Calculations on amorphous In-Mg-Zn oxide (In:Mg:Zn = 3:1:2) with HISS (remark: a learned potential made the glass; larger cells give narrower gaps) yield a calculated gap with band-tail states included of 2.98 eV.
With r2SCAN+rVV10, we obtain for glassy ZrSiO4 (remark: a learned potential made the glass) a calculated HOMO–LUMO gap including tail states of 4.32 eV.